Ru(CH2CHCHCH)(CO)3* dissociation into Ru(CO)3* and CH2CHCHCH* on Ru(0001) | harmonic transition-state theory on RPBE//rev-vdW-DF2 (remark: the barrier may be far too high, as the path may not begin at the reactant's lowest pose) | log10 of the forward rate constant in s⁻¹ at 200 °C 11.7 | log10 of the forward rate constant in s⁻¹ at 300 °C 12.1 | log10 of the forward rate constant in s⁻¹ at 400 °C 12.4 | log10 of the reverse rate constant in s⁻¹ at 300 °C, per site at unit coverages 10.2